Relaxed structures from a DFT study of these cases:
- an O vacancy with added H near the interface of SiO2 on Si(001)
- an O vacancy near the interface of SiO2 on Si(001)

They can include metastable forms and reference structures, such as a clean host or a free molecule. Learned potentials proposed many of the starting structures, and made any amorphous part.

A periodic cell (H6O85Si166, charge +2), relaxed in r2SCAN:
257
Lattice="12.1738 0 0 0 12.1738 0 -0.3008 0.1299 29.8115" pbc="T T T"
O 0.973 8.335 -0.001
O 5.979 6.077 0.097
Si 9.355 11.254 0.11
O 3.816 1.398 0.194
Si 2.462 8.963 0.421
Si 2.268 0.926 0.529
O 10.416 10.098 0.479
Si 4.494 5.559 0.645
Si 11.735 7.686 0.636
Si 7.11 10.57 0.625
Si 5.295 1.933 0.683
Si 11.908 3.914 0.733
Si 7.465 6.627 0.668
Si 9.56 3.293 0.891
O 9.867 0.32 0.996
Si 2.319 10.991 1.69
Si 3.518 7.343 1.828
Si 6.11 0.086 1.917
Si 1.113 2.431 1.941
Si 7.201 8.594 1.932
Si 10.905 9.437 1.924
Si 8.412 4.971 2.033
Si 12.1 5.872 1.985
Si 4.822 3.736 2.069
Si 9.654 1.399 2.214
Si 4.173 11.562 3.149
Si 5.324 8.008 3.244
Si 0.509 10.419 3.17
Si 2.915 3.134 3.313
Si 1.762 6.638 3.263
Si 9.036 9.091 3.332
Si 7.8 0.686 3.434
Si 11.577 1.777 3.444
Si 6.641 4.283 3.411
Si 10.244 5.553 3.389
Si 1.116 8.545 4.547
Si 3.535 1.215 4.568
Si 5.982 6.173 4.645
Si 4.744 9.801 4.632
Si 10.866 3.671 4.693
Si 2.354 4.908 4.723
Si 8.432 10.956 4.673
Si 12.112 12.107 4.729
Si 7.194 2.476 4.79
Si 9.64 7.338 4.763
Si 1.767 0.598 6.026
Si 5.319 1.827 6.027
Si 0.508 4.295 6.049
Si 4.189 5.519 6.042
Si 11.51 7.964 6.022
Si 2.92 9.147 5.978
Si 6.584 10.361 6.017
Si 9.053 3.061 6.082
Si 7.788 6.725 6.063
Si 10.248 11.547 6.056
Si 9.647 1.216 7.408
Si 1.122 2.442 7.374
Si 4.756 3.667 7.388
Si 8.411 4.89 7.417
Si 12.082 6.124 7.393
Si 3.55 7.341 7.385
Si 7.188 8.545 7.414
Si 10.865 9.742 7.428
Si 2.34 10.949 7.392
Si 5.966 12.184 7.387
Si 7.798 0.623 8.748
Si 2.933 3.067 8.746
Si 11.473 1.837 8.752
Si 6.581 4.256 8.764
Si 10.251 5.507 8.752
Si 1.732 6.71 8.753
Si 5.372 7.92 8.775
Si 9.024 9.126 8.777
Si 0.516 10.368 8.777
Si 4.153 11.556 8.759
Si 3.533 1.233 10.096
Si 7.201 2.443 10.128
Si 10.871 3.675 10.11
Si 2.339 4.885 10.121
Si 5.967 6.072 10.145
Si 9.613 7.285 10.144
Si 1.103 8.516 10.12
Si 4.763 9.742 10.128
Si 8.404 10.971 10.108
Si -0.1 12.203 10.128
Si 1.719 0.647 11.49
Si 5.353 1.828 11.46
Si 9.039 3.083 11.471
Si 0.533 4.254 11.486
Si 4.138 5.477 11.524
Si 7.796 6.654 11.524
Si 11.449 7.887 11.483
Si 2.935 9.107 11.466
Si 6.585 10.363 11.48
Si 10.229 11.588 11.459
Si 9.65 1.264 12.81
Si -0.086 6.053 12.85
Si 7.16 8.512 12.818
Si 10.795 9.73 12.784
Si 2.31 10.944 12.768
Si 5.955 12.196 12.83
Si 1.147 2.465 12.911
Si 4.749 3.624 12.861
Si 8.422 4.835 12.938
Si 3.528 7.315 12.887
Si 7.797 0.725 14.137
Si 0.467 10.326 14.079
Si 4.106 11.521 14.146
Si 11.456 1.844 14.217
Si 5.37 7.924 14.23
Si 8.963 9.152 14.153
Si 2.998 3 14.32
Si 6.532 4.211 14.267
Si 10.318 5.439 14.265
Si 1.702 6.673 14.252
Si 8.334 11.052 15.42
Si 9.662 7.339 15.505
Si 1.037 8.549 15.525
Si -0.122 12.124 15.451
Si 3.55 1.074 15.641
Si 2.446 4.897 15.644
Si 5.982 6.097 15.574
Si 4.737 9.747 15.577
Si 7.091 2.383 15.697
Si 10.848 3.578 15.712
Si 10.225 11.436 16.72
Si 1.755 0.075 16.842
Si 7.945 6.485 16.797
Si 11.226 8.499 16.816
Si 2.786 9.331 16.841
Si 6.417 10.903 16.759
Si 0.632 4.188 16.929
Si 5.525 1.023 16.963
Si 8.782 3.437 16.966
Si 4.267 5.535 17.073
O 10.655 9.943 17.271
O 8.418 4.999 17.362
O 2.282 10.789 17.382
O 0.063 5.583 17.673
H 4.704 4.313 17.816
H 9.987 0.127 17.908
O 7.81 7.529 18.054
O 6.906 10.132 18.144
O 1.158 3.356 18.233
O 2.951 8.346 18.182
O 1.283 0.758 18.254
O 11.499 7.964 18.42
O 8.789 2.681 18.461
Si 4.106 7.295 18.678
Si 0 6.622 18.813
Si 6.988 8.677 18.836
O 5.469 8.129 18.977
Si 1.658 2.076 19.081
Si 4.679 1.306 19.171
O 3.263 2.137 19.325
O 4.458 11.99 19.81
Si 9.009 3.088 19.98
O 5.768 2.1 20.133
O 0.49 6.307 20.246
O 3.674 6.744 20.18
O 7.777 8.897 20.234
O 10.568 3.139 20.327
O 8.304 4.452 20.423
O 0.821 2.026 20.478
H 2.217 11.043 20.563
O 6.041 5.734 20.749
O 8.245 1.819 21.011
Si 3.554 11.381 21.04
O 8.478 11.338 21.12
O 10.685 0.756 21.196
Si 11.56 2.154 21.175
H 2.476 8.019 21.202
Si 4.691 6.366 21.409
Si 6.548 2.102 21.525
Si 7.212 4.952 21.519
Si 8.08 9.792 21.537
Si 9.18 0.474 21.692
O 4.26 10.071 21.673
Si 0.58 7.002 21.758
O 1.696 8.152 21.754
O 11.319 7.65 22.04
O 3.471 0.352 22.185
O 6.665 3.561 22.173
O 5.084 7.689 22.229
O 4.027 5.23 22.335
O 9.328 9.255 22.39
O 6.753 9.799 22.433
O 5.996 1.046 22.602
Si 5.247 9.246 22.643
O 11.703 2.759 22.652
O 0.862 5.718 22.669
O 7.773 5.891 22.689
O 4.052 2.674 23.145
Si 4.439 1.114 23.218
O 9.965 4.682 23.199
Si 10.391 8.335 23.175
O 8.998 0.671 23.263
Si 3.925 4.212 23.599
Si 10.976 3.597 23.843
Si 8.916 5.745 23.841
O 9.629 7.178 24.017
Si 1.138 5.296 24.208
O 11.323 9.183 24.183
O 4.949 9.435 24.222
O 2.469 4.405 24.257
O 11.302 0.315 24.422
Si 9.858 1.009 24.617
O 4.308 0.444 24.68
O 10.08 2.603 24.735
O -0.081 4.357 24.718
O 5.065 4.532 24.698
O 1.724 12.034 24.915
O 1.235 6.652 25.05
O 4.807 7.067 25.145
O 8.334 5.202 25.229
Si 5.434 8.519 25.485
O 7.063 8.51 25.596
Si 0.244 12.196 25.564
Si 3.108 0.117 25.745
Si 11.197 9.401 25.804
O 9.079 0.482 25.889
Si 4.937 5.639 25.886
O 9.6 9.44 26.04
O -0.233 10.785 26.238
O 0.333 1.345 26.529
Si 1.146 7.388 26.496
O 2.279 8.537 26.517
O 11.883 8.146 26.58
Si 8.09 9.285 26.601
O 2.927 1.42 26.695
Si 7.741 5.11 26.741
O 3.64 5.266 26.744
O 3.311 11.017 26.706
O 6.263 5.763 26.784
O 7.474 10.777 26.766
O 4.829 8.994 26.908
O 7.476 3.575 27.152
Si 8.281 12.116 27.18
Si 3.331 9.503 27.278
Si 1.574 1.939 27.445
O 1.748 3.56 27.601
O 1.373 6.221 27.61
O 7.272 1.064 27.725
O 8.743 5.911 27.726
Si 2.468 5.016 27.826
O 8.2 8.502 28.004
O 9.321 11.731 28.35
Si 7.287 2.542 28.386
Si 8.748 7.175 28.785
O 1.288 1.199 28.855
O 3.017 9.421 28.858
H -0.166 4.282 29.134
O 5.891 2.628 29.219
H 6.03 10.482 29.188
O 8.563 2.821 29.327
O 3.172 5.158 29.271
O 10.28 7.435 29.31

A periodic cell (H6O85Si166, charge +2), relaxed in r2SCAN:
257
Lattice="12.1738 0 0 0 12.1738 0 -0.3008 0.1299 29.8115" pbc="T T T"
O 0.978 8.327 0.011
O 5.976 6.07 0.109
Si 9.376 11.257 0.087
O 3.821 1.395 0.232
Si 2.475 8.956 0.377
Si 2.266 0.942 0.518
O 10.418 10.081 0.472
Si 4.483 5.559 0.617
Si 11.734 7.677 0.619
Si 7.127 10.575 0.607
Si 5.306 1.928 0.688
Si 11.906 3.918 0.722
Si 7.47 6.622 0.657
Si 9.555 3.284 0.886
O 9.898 0.295 1.017
Si 2.328 10.99 1.69
Si 3.526 7.347 1.833
Si 6.123 0.076 1.925
Si 7.206 8.597 1.924
Si 10.905 9.436 1.918
Si 1.109 2.445 1.954
Si 8.413 4.966 2.033
Si 12.105 5.87 2
Si 4.821 3.743 2.073
Si 9.664 1.389 2.212
Si 4.182 11.559 3.141
Si 5.335 8.008 3.238
Si 0.519 10.411 3.157
Si 2.923 3.135 3.312
Si 1.771 6.642 3.258
Si 9.042 9.084 3.326
Si 7.81 0.68 3.434
Si 6.645 4.28 3.41
Si 10.245 5.548 3.39
Si 11.579 1.783 3.451
Si 3.554 1.214 4.574
Si 1.127 8.549 4.558
Si 4.754 9.8 4.637
Si 10.874 3.674 4.711
Si 2.359 4.909 4.733
Si 5.987 6.171 4.653
Si 8.447 10.954 4.679
Si -0.048 12.106 4.727
Si 7.207 2.472 4.794
Si 9.646 7.337 4.769
Si 1.78 0.601 6.021
Si 5.335 1.828 6.03
Si 4.199 5.515 6.048
Si 11.519 7.962 6.025
Si 2.933 9.152 5.981
Si 6.595 10.359 6.015
Si 9.06 3.064 6.09
Si 0.52 4.3 6.059
Si 7.796 6.724 6.068
Si 10.262 11.551 6.053
Si 9.665 1.22 7.415
Si 1.142 2.442 7.382
Si 4.769 3.661 7.402
Si 8.419 4.892 7.43
Si 12.093 6.128 7.408
Si 3.559 7.343 7.392
Si 7.194 8.548 7.422
Si 10.877 9.748 7.429
Si 2.358 10.96 7.394
Si 5.984 12.185 7.392
Si 7.814 0.626 8.748
Si 11.491 1.847 8.754
Si 2.955 3.054 8.762
Si 6.593 4.259 8.775
Si 10.265 5.506 8.762
Si 1.751 6.708 8.764
Si 5.379 7.927 8.784
Si 9.034 9.132 8.775
Si 0.527 10.384 8.767
Si 4.166 11.566 8.761
Si 3.557 1.223 10.128
Si 7.216 2.441 10.134
Si 10.888 3.676 10.122
Si 2.362 4.875 10.131
Si 5.967 6.078 10.149
Si 9.624 7.294 10.14
Si 1.121 8.536 10.101
Si 4.77 9.759 10.135
Si 8.424 10.979 10.109
Si -0.077 12.216 10.128
Si 1.734 0.63 11.513
Si 5.382 1.833 11.484
Si 9.053 3.077 11.474
Si 0.562 4.246 11.492
Si 4.161 5.473 11.549
Si 7.804 6.666 11.515
Si 11.472 7.912 11.462
Si 2.933 9.122 11.472
Si 6.592 10.397 11.48
Si 10.248 11.608 11.453
Si 9.66 1.262 12.825
Si -0.038 6.088 12.805
Si 7.158 8.536 12.784
Si 10.832 9.757 12.764
Si 2.307 10.929 12.816
Si 1.176 2.451 12.921
Si 4.787 3.621 12.895
Si 8.424 4.842 12.911
Si 3.516 7.327 12.877
Si 5.993 12.216 12.874
Si 8.969 9.21 14.098
Si 7.835 0.744 14.213
Si 11.475 1.83 14.21
Si 10.349 5.477 14.164
Si 5.363 7.962 14.198
Si 0.465 10.274 14.161
Si 4.12 11.538 14.164
Si 3.024 3.002 14.337
Si 6.585 4.206 14.31
Si 1.713 6.678 14.287
Si 9.68 7.388 15.348
Si 5.959 6.136 15.512
Si 8.361 11.038 15.468
Si -0.131 12.108 15.481
Si 10.915 3.658 15.582
Si 0.981 8.475 15.638
Si 4.751 9.765 15.574
Si 3.579 1.087 15.665
Si 2.472 4.892 15.652
Si 7.173 2.403 15.814
Si 7.938 6.625 16.65
Si 6.418 10.932 16.811
Si 10.263 11.35 16.804
Si 1.761 0.082 16.856
Si 8.946 3.601 16.926
Si 0.62 4.27 16.928
Si 2.799 9.315 16.859
Si 5.537 1.056 17.026
Si 11.116 8.326 16.967
Si 4.298 5.558 17.058
O 8.404 5.142 17.16
O 10.703 9.856 17.326
O 2.304 10.789 17.338
O 0.1 5.646 17.612
H 4.78 4.32 17.741
O 7.852 7.691 17.873
H 10.012 12.222 17.979
O 1.036 3.298 18.163
O 3.068 8.398 18.194
O 6.879 10.198 18.212
O 1.27 0.727 18.263
O 10.927 7.577 18.405
O 9.414 3.252 18.45
Si 4.166 7.298 18.688
Si 7.043 8.707 18.836
Si 11.395 6.098 18.916
O 5.555 8.089 18.955
Si 1.595 2.082 19.07
Si 4.616 1.358 19.228
O 3.206 2.2 19.226
Si 9.879 4.369 19.577
O 4.343 12.027 19.804
O 5.621 2.173 20.198
O 0.242 6.262 20.152
O 3.759 6.717 20.164
O 7.862 8.828 20.215
O 8.576 4.916 20.364
O 0.822 2.022 20.483
O 10.845 3.533 20.548
H 2.136 11.066 20.621
O 6.147 5.771 20.758
O 8.001 1.408 20.985
H 2.401 7.83 21.009
O 10.611 0.947 21.093
O 8.831 11.132 21.14
Si 3.481 11.413 21.069
Si 11.566 2.259 21.205
Si 4.789 6.378 21.401
Si 6.615 2.067 21.475
Si 7.398 5.019 21.458
Si 8.153 9.721 21.545
Si 9.152 0.463 21.616
Si 0.478 6.923 21.609
O 1.654 8.024 21.588
O 4.203 10.103 21.683
O 6.923 3.566 21.992
O 11.293 7.659 22.059
O 3.424 0.39 22.206
O 5.142 7.732 22.193
O 4.104 5.26 22.333
O 6.731 9.912 22.28
O 0.789 5.689 22.612
O 9.158 9.01 22.569
Si 5.268 9.298 22.581
O 5.927 1.18 22.655
O 7.832 5.9 22.749
O 11.793 2.655 22.755
O 9.054 0.621 23.228
Si 4.395 1.186 23.215
O 3.916 2.722 23.183
O 9.988 4.583 23.223
Si 10.392 8.244 23.248
Si 3.916 4.267 23.595
Si 11.025 3.531 23.88
Si 8.978 5.672 23.87
Si 1.094 5.346 24.153
O 9.778 7.043 24.158
O 11.296 9.177 24.224
O 5.021 9.453 24.183
O 2.493 4.573 24.278
O 11.303 0.246 24.449
Si 9.862 0.965 24.577
O 4.287 0.487 24.684
O -0.054 4.355 24.74
O 5.076 4.522 24.705
O 10.132 2.544 24.795
O 1.723 12.027 24.945
O 1.144 6.713 25
O 4.823 7.069 25.128
O 8.369 5.122 25.255
Si 5.458 8.523 25.44
O 7.084 8.498 25.601
Si 0.241 12.179 25.583
Si 3.113 0.133 25.744
Si 11.197 9.409 25.832
O 9.053 0.447 25.859
Si 4.964 5.643 25.867
O 9.606 9.459 26.11
O -0.215 10.777 26.294
O 0.327 1.34 26.547
Si 1.127 7.405 26.454
O 2.276 8.546 26.489
O 11.878 8.166 26.64
Si 8.089 9.275 26.612
O 2.928 1.42 26.726
Si 7.749 5.084 26.734
O 3.326 11.034 26.721
O 3.692 5.278 26.777
O 6.289 5.771 26.776
O 7.459 10.755 26.824
O 4.836 8.997 26.868
O 7.455 3.562 27.179
Si 3.34 9.505 27.23
Si 8.286 12.103 27.157
Si 1.567 1.952 27.429
O 1.751 3.572 27.607
O 1.387 6.234 27.57
O 7.276 1.036 27.75
Si 2.473 5.031 27.791
O 8.748 5.868 27.755
O 8.185 8.477 28.02
O 9.338 11.749 28.344
Si 7.288 2.517 28.384
Si 8.746 7.15 28.769
O 3.028 9.4 28.831
O 1.28 1.242 28.871
H -0.149 4.285 29.132
O 5.899 2.613 29.24
H 6.021 10.485 29.189
O 8.56 2.793 29.344
O 3.141 5.175 29.275
O 10.274 7.411 29.324

A periodic cell (H6O85Si166, charge +1, net moment 1 μB), relaxed in r2SCAN:
257
Lattice="12.1738 0 0 0 12.1738 0 -0.3008 0.1299 29.8115" pbc="T T T"
O 0.972 8.34 -0.002
O 5.978 6.076 0.1
Si 9.356 11.258 0.107
O 3.817 1.398 0.197
Si 2.462 8.967 0.415
Si 2.268 0.928 0.528
O 10.418 10.102 0.477
Si 4.492 5.559 0.644
Si 11.733 7.688 0.632
Si 7.112 10.572 0.625
Si 5.295 1.934 0.688
Si 11.908 3.915 0.733
Si 7.466 6.626 0.67
Si 9.56 3.295 0.894
O 9.867 0.323 0.997
Si 2.319 10.993 1.69
Si 3.517 7.345 1.825
Si 6.112 0.087 1.92
Si 1.114 2.432 1.941
Si 7.202 8.595 1.932
Si 10.906 9.44 1.922
Si 8.412 4.972 2.036
Si 12.1 5.875 1.983
Si 4.821 3.738 2.072
Si 9.655 1.4 2.216
Si 5.324 8.009 3.243
Si 0.509 10.42 3.171
Si 4.173 11.564 3.15
Si 2.915 3.135 3.315
Si 1.763 6.641 3.261
Si 9.038 9.094 3.332
Si 7.801 0.687 3.436
Si 11.579 1.778 3.446
Si 6.641 4.283 3.412
Si 10.246 5.555 3.39
Si 1.117 8.547 4.548
Si 3.536 1.216 4.57
Si 5.983 6.175 4.644
Si 4.744 9.802 4.633
Si 10.868 3.672 4.694
Si 2.354 4.911 4.723
Si 8.434 10.958 4.675
Si 12.113 12.108 4.731
Si 7.195 2.477 4.792
Si 9.643 7.341 4.763
Si 1.769 0.599 6.029
Si 5.321 1.828 6.029
Si 4.19 5.522 6.042
Si 11.512 7.965 6.024
Si 2.922 9.149 5.98
Si 6.585 10.362 6.018
Si 9.055 3.063 6.083
Si 0.51 4.296 6.051
Si 7.79 6.727 6.061
Si 10.25 11.549 6.059
Si 9.647 1.219 7.412
Si 1.124 2.443 7.378
Si 4.758 3.67 7.388
Si 8.414 4.892 7.417
Si 12.084 6.125 7.396
Si 3.551 7.342 7.387
Si 7.189 8.545 7.413
Si 10.867 9.744 7.431
Si 2.343 10.951 7.396
Si 5.968 12.185 7.389
Si 2.936 3.069 8.748
Si 7.798 0.625 8.753
Si 11.474 1.839 8.755
Si 6.583 4.26 8.763
Si 10.254 5.508 8.755
Si 1.733 6.711 8.757
Si 5.374 7.922 8.776
Si 9.025 9.124 8.776
Si 0.519 10.369 8.781
Si 4.158 11.559 8.764
Si 3.538 1.237 10.101
Si 7.198 2.45 10.131
Si 10.873 3.676 10.115
Si 2.34 4.885 10.125
Si 5.969 6.074 10.144
Si 9.617 7.286 10.146
Si 1.106 8.518 10.125
Si 4.768 9.743 10.131
Si 8.406 10.968 10.106
Si -0.098 12.205 10.132
Si 1.723 0.655 11.492
Si 5.353 1.843 11.471
Si 9.036 3.084 11.474
Si 0.535 4.255 11.493
Si 4.141 5.481 11.524
Si 7.8 6.654 11.523
Si 11.452 7.887 11.488
Si 2.94 9.111 11.469
Si 6.591 10.363 11.484
Si 10.23 11.577 11.458
Si 9.643 1.252 12.798
Si 7.177 8.513 12.821
Si 10.807 9.728 12.796
Si 2.314 10.952 12.765
Si 5.965 12.204 12.828
Si 1.147 2.465 12.92
Si 4.737 3.637 12.879
Si 8.422 4.839 12.941
Si -0.082 6.056 12.856
Si 3.532 7.317 12.886
Si 7.805 0.714 14.147
Si 0.488 10.318 14.086
Si 4.111 11.546 14.134
Si 11.443 1.823 14.201
Si 5.382 7.925 14.221
Si 8.982 9.13 14.169
Si 2.976 3.041 14.349
Si 6.53 4.22 14.276
Si 10.32 5.433 14.265
Si 1.708 6.686 14.254
Si 8.357 11.039 15.431
Si -0.125 12.115 15.447
Si 9.713 7.333 15.526
Si 1.061 8.552 15.537
Si 4.759 9.769 15.541
Si 3.547 1.099 15.634
Si 5.987 6.11 15.585
Si 7.091 2.378 15.697
Si 10.839 3.549 15.681
Si 2.384 4.932 15.692
Si 10.252 11.389 16.741
Si 1.753 0.099 16.829
Si 7.973 6.487 16.788
Si 2.831 9.364 16.821
Si 6.43 10.897 16.755
Si 11.291 8.449 16.888
Si 5.523 1.018 16.958
Si 8.788 3.433 16.953
Si 0.539 4.214 16.969
Si 4.243 5.574 17.068
O 8.395 4.984 17.342
O 10.678 9.903 17.292
O 2.309 10.821 17.336
H 4.675 4.354 17.82
O 11.935 5.423 17.753
H 10.013 0.094 17.92
O 7.853 7.542 18.035
O 6.891 10.119 18.144
O 1.192 3.328 18.186
O 3.099 8.489 18.198
O 1.285 0.743 18.261
O 11.649 7.884 18.388
O 8.806 2.683 18.453
Si 0.402 6.59 18.687
Si 4.128 7.327 18.682
Si 7.025 8.665 18.84
O 5.536 8.071 19.029
Si 1.659 2.074 19.071
Si 4.682 1.3 19.17
O 3.265 2.122 19.332
O 4.471 11.984 19.815
Si 9.018 3.105 19.969
O 5.773 2.098 20.127
O 0.292 6.174 20.238
O 3.677 6.762 20.174
O 7.829 8.907 20.227
O 10.565 3.143 20.341
O 8.29 4.452 20.415
O 0.822 2.036 20.472
H 2.209 11.057 20.546
O 6.031 5.731 20.759
O 8.248 1.822 21.006
Si 3.546 11.382 21.032
H 2.37 7.907 21.071
O 8.49 11.346 21.121
O 10.695 0.764 21.207
Si 11.566 2.168 21.176
Si 4.681 6.377 21.403
Si 6.555 2.104 21.517
Si 7.208 4.953 21.518
Si 8.09 9.8 21.538
O 1.607 8.073 21.637
Si 9.186 0.486 21.688
Si 0.478 6.919 21.662
O 4.233 10.073 21.684
O 11.262 7.623 22.061
O 3.463 0.359 22.176
O 6.665 3.559 22.175
O 5.085 7.689 22.239
O 4.014 5.24 22.33
O 9.304 9.276 22.443
O 6.737 9.814 22.397
O 5.99 1.053 22.597
Si 5.24 9.251 22.63
O 11.708 2.76 22.662
O 0.809 5.705 22.674
O 7.772 5.887 22.691
O 4.039 2.681 23.146
Si 4.432 1.123 23.204
O 9.968 4.69 23.213
Si 10.375 8.328 23.19
O 8.993 0.683 23.261
Si 3.909 4.223 23.589
Si 10.982 3.604 23.849
Si 8.912 5.749 23.845
O 9.599 7.189 24.055
Si 1.119 5.305 24.196
O 11.312 9.178 24.199
O 4.963 9.444 24.217
O 2.459 4.421 24.256
O 11.292 0.311 24.43
Si 9.852 1.017 24.612
O 4.3 0.45 24.67
O 10.082 2.606 24.741
O -0.082 4.352 24.741
O 5.052 4.539 24.692
O 1.715 12.04 24.911
O 1.227 6.65 25.06
O 4.803 7.076 25.149
O 8.321 5.192 25.228
Si 5.435 8.527 25.479
O 7.063 8.512 25.604
Si 0.236 12.196 25.565
Si 3.103 0.123 25.734
Si 11.196 9.401 25.812
O 9.068 0.49 25.886
Si 4.929 5.643 25.879
O 9.602 9.449 26.069
O -0.231 10.786 26.246
O 0.328 1.344 26.533
Si 1.142 7.388 26.497
O 2.277 8.538 26.519
O 11.882 8.151 26.598
Si 8.087 9.288 26.609
O 2.923 1.423 26.69
Si 7.732 5.111 26.737
O 3.636 5.271 26.746
O 3.303 11.023 26.699
O 6.253 5.76 26.784
O 7.469 10.78 26.776
O 4.828 9.006 26.903
O 7.471 3.578 27.159
Si 8.278 12.12 27.179
Si 3.328 9.509 27.27
Si 1.571 1.941 27.441
O 1.746 3.561 27.606
O 1.372 6.227 27.622
O 7.269 1.065 27.733
O 8.733 5.915 27.724
Si 2.464 5.019 27.824
O 8.188 8.506 28.015
O 9.321 11.739 28.349
Si 7.285 2.544 28.39
Si 8.743 7.176 28.785
O 1.29 1.202 28.855
O 3.016 9.43 28.854
H -0.169 4.281 29.133
O 5.891 2.631 29.225
H 6.03 10.485 29.189
O 8.562 2.82 29.332
O 3.172 5.155 29.271
O 10.275 7.436 29.309
